Relaxed structures from a DFT study of randomly placed Si atoms on La sites in LaSi2 (I41/amd); 6.2 per 100 lattice sites, or 19% of the La sites

They can include metastable forms, forms that only their symmetry keeps from distorting, and reference structures, such as a clean host or a free molecule. Many lattices were held, and may come from another functional. Learned potentials proposed many of the starting structures, and made any amorphous part.

A periodic cell (52 La and 140 Si atoms), relaxed in PBEsol with the lattice free:
192
Lattice="10.4379 -6.3689 6.9282 -8.4295 -0.0231 13.9574 -6.269 -14.8633 -6.9204" pbc="T T T"
Si -6.338 -14.907 -5.705
Si -6.138 -12.75 -4.647
La -4.2 -14.868 -3.424
La -4.205 -10.636 -3.384
Si -2.14 -16.99 -2.256
Si -2.117 -12.757 -2.317
Si -2.105 -8.494 -2.345
Si -6.327 -12.851 -2.205
Si -0.032 -12.74 -1.163
Si -0.045 -8.502 -1.157
Si -4.224 -16.99 -1.075
Si -0.038 -16.985 -1.129
Si -4.191 -12.797 -1.11
Si -4.181 -8.471 -1.134
Si -7.069 -14.687 -0.403
La 2.066 -19.074 0.03
La 2.061 -14.863 0.031
La -6.256 -10.58 0.02
La -2.112 -10.622 0.019
La -2.062 -6.38 0.015
La -10.418 -14.859 0.09
La -2.133 -14.873 0.056
Si -1.956 -2.995 0.278
Si 0.023 -4.313 1.133
Si -4.491 -17.003 1.247
Si -0.059 -17.018 1.234
Si 4.229 -16.987 1.193
Si -4.332 -12.775 1.221
Si 0.003 -12.73 1.202
Si 0.14 -8.412 1.232
Si -8.115 -12.772 1.3
Si -4.257 -8.475 1.28
Si -0.04 -19.157 2.327
Si -4.437 -14.851 2.341
Si -0.008 -14.864 2.348
Si 4.162 -14.818 2.316
Si -8.421 -10.616 2.298
Si -4.202 -10.629 2.306
Si 0.051 -10.56 2.293
Si 4.049 -10.563 2.285
Si 4.101 -6.426 2.323
Si -4.162 -6.306 2.324
Si -0.152 -2.164 2.273
Si -8.2 -14.865 2.378
Si -0.076 -6.307 2.485
Si 2.01 -12.172 2.743
Si -6.35 -16.444 2.789
Si -6.299 -11.919 2.957
Si 1.918 -7.537 3.099
La 6.261 -12.763 3.436
La 2.06 -21.194 3.521
La -2.164 -17.012 3.506
La 2.109 -17.031 3.499
La -10.433 -12.79 3.51
La -2.11 -12.744 3.511
La -2.074 -8.504 3.501
La 6.266 -8.522 3.475
La 2.054 -4.225 3.489
La -2.058 -4.235 3.574
Si -5.332 -8.49 3.813
Si -8.362 -10.719 4.644
Si 4.089 -10.706 4.614
Si 0.022 -10.647 4.649
Si 0.021 -2.049 4.631
Si -0.075 -19.021 4.686
Si -12.575 -14.995 4.698
Si -8.446 -14.969 4.735
Si -0.025 -15.008 4.697
Si -4.259 -14.882 4.68
Si 4.14 -14.803 4.661
Si -4.211 -10.666 4.67
Si -4.135 -6.384 4.689
Si 4.233 -6.356 4.682
Si -4.155 -2.11 4.691
Si 2.001 -6.756 5.452
Si 0.104 -5.247 5.59
Si 6.169 -10.604 5.746
Si -2.176 -19.137 5.836
Si -6.347 -14.878 5.839
Si -2.155 -14.866 5.793
Si 2.06 -14.786 5.791
Si -6.312 -10.672 5.826
Si -10.452 -10.612 5.779
Si -2.071 -10.623 5.794
Si 2.065 -10.64 5.825
Si -6.27 -6.473 5.809
Si -2.005 -6.428 5.796
Si 6.376 -6.413 5.766
Si -2.027 -2.077 5.837
Si 1.966 -18.966 5.899
Si -10.532 -14.787 5.875
Si -0.888 -16.997 6.619
La -8.393 -8.533 6.949
La 4.162 -8.509 6.934
La -8.434 -17.025 7.024
La -4.223 -17.004 6.995
La -8.425 -12.77 7.002
La -0.024 -12.753 6.962
La -4.236 -12.737 6.979
La 4.189 -12.746 6.979
La -4.238 -8.549 6.981
La 0 -8.465 6.999
La -4.191 -4.28 6.989
La 4.122 -4.289 6.952
Si 0.085 -5.019 7.933
Si -2.104 -14.852 8.149
Si 2.098 -14.891 8.118
Si -10.74 -10.667 8.116
Si -2.12 -10.634 8.149
Si 6.352 -10.576 8.1
Si 2.152 -6.441 8.094
Si 6.277 -6.394 8.098
Si -2.086 -19.179 8.192
Si -10.582 -14.879 8.213
Si -6.32 -14.892 8.165
Si -6.351 -10.644 8.172
Si 2.095 -10.648 8.156
Si -6.312 -6.359 8.162
Si -2.187 -6.435 8.171
Si -6.333 -2.14 8.174
Si -1.973 -2.137 8.183
Si -1.967 -17.005 9.199
Si -10.53 -17.012 9.339
Si -6.33 -17.026 9.314
Si -10.62 -12.752 9.282
Si -6.338 -12.763 9.32
Si 2.139 -12.793 9.269
Si -2.137 -12.739 9.298
Si -10.551 -8.545 9.256
Si -6.339 -8.499 9.285
Si -2.119 -8.543 9.285
Si 2.089 -8.518 9.304
Si 6.343 -8.475 9.262
Si -1.977 -4.277 9.25
Si 2.033 -4.287 9.259
Si -6.334 -4.239 9.318
La -0.029 -14.879 10.429
La -4.199 -19.102 10.479
La -8.434 -14.9 10.491
La -4.201 -14.926 10.46
La -8.474 -10.644 10.454
La -4.242 -10.649 10.472
La -0.018 -10.62 10.468
La 4.213 -10.61 10.458
La -0.022 -6.455 10.533
La -8.443 -6.382 10.475
La -4.2 -6.408 10.454
La 4.152 -6.372 10.457
La -4.202 -2.177 10.477
Si -2.121 -17.106 11.601
Si -2.139 -12.842 11.641
Si 2.075 -12.793 11.599
Si -6.359 -8.494 11.63
Si -2.11 -8.54 11.633
Si -2.123 -4.256 11.613
Si 1.995 -4.214 11.619
Si -6.346 -17.028 11.671
Si -6.334 -12.778 11.666
Si 2.06 -8.518 11.669
Si -6.263 -4.284 11.668
Si -0.033 -12.799 12.724
Si -4.219 -8.523 12.744
Si -8.417 -4.058 12.678
Si -4.217 -16.877 12.786
Si -4.218 -12.839 12.795
Si 4.196 -8.489 12.77
Si -4.183 -4.302 12.806
Si -0.069 -4.217 12.79
Si -0.05 -8.541 12.856
Si -3.005 -18.875 13.652
La -6.365 -10.618 13.893
La -2.148 -10.64 13.949
La 2.058 -10.644 13.932
La -6.351 -6.391 13.944
La -2.149 -6.419 13.978
La 2.048 -6.393 13.962
La -6.341 -2.179 13.964
Si -2.234 -15.314 14.744
Si -0.099 -12.796 15.055
Si -4.328 -12.733 15.146
Si -4.286 -8.526 15.071
Si -0.064 -4.299 15.126
Si 0.101 -8.541 15.241
Si -4.245 -4.302 15.168
Si 4.12 -6.422 16.239
Si -0.115 -10.726 16.251
Si -0.033 -6.389 16.333
Si 1.86 -9.366 17.085
La -2.167 -4.276 17.441
Si -0.142 -10.581 18.642
Si 0.091 -6.722 18.658
Si 2.141 -6.183 19.794
